{"compound": "In3C", "space_group": "P21/c", "method": "DFT-r2SCAN", "net moment [μB/atom]": 0.00}
{"compound": "BiIr2O7", "space_group": "Imma", "method": "r2SCAN+rVV10", "energy of formation [eV/atom]": -0.89}
{"compound": "tetragonal KCo₂Ge₂ (potassium cobalt germanide)", "space_group": "I4/mmm", "method": "DFT-r2SCAN", "net moment [μB/atom]": 0.00}
{"compound": "rhombohedral Ca-Al-Sn compound CaAlSn₅", "space_group": "R3m", "method": "DFT-r2SCAN", "net moment [μB/atom]": 0.00}
{"compound": "orthorhombic Zn₂SnSb₂ (zinc tin antimonide)", "space_group": "Cmcm", "system": "(010) surface", "method": "r2SCAN+rVV10", "surface energy [J/m2]": 0.55}
{"compound": "Lu4FeCo3C4", "space_group": "P-4m2", "method": "DFT-r2SCAN", "shear modulus [GPa]": 72, "Young's modulus [GPa]": 183}
{"compound": "LiMgVO4", "space_group": "Cmcm", "method": "DFT-r2SCAN", "bulk modulus [GPa]": 104}
{"compound": "Mo2FeAl8", "space_group": "C2/m", "system": "double counting: fixed, bands: r2scan, kelvin: 600", "method": "r2SCAN+DMFT at 600 K with a fixed double counting, paramagnetic", "paramagnet's gap by DMFT [eV]": 0.0, "paramagnet's largest lasting local moment along one axis by DMFT [μB]": 1.19, "largest instantaneous local moment along one axis by DMFT [μB]": 1.90}
{"compound": "orthorhombic ScGaAl₂O₆ (scandium gallium aluminum oxide)", "space_group": "Pna2₁", "method": "DFT-r2SCAN", "energy of formation [eV/atom]": -3.06}
{"compound": "CdGeN2", "space_group": "Pna21", "method": "DFT-r2SCAN", "theoretical band gap [eV]": 1.45}
{"compound": "tetragonal ZrTi₂Si (zirconium titanium silicide)", "space_group": "P4₂/n", "method": "DFT-r2SCAN", "volume [Å³/atom]": 17.7}
{"compound": "orthorhombic CrOsO₄ (chromium osmium oxide)", "space_group": "P2₁2₁2", "method": "DFT-r2SCAN", "bulk modulus [GPa]": 232}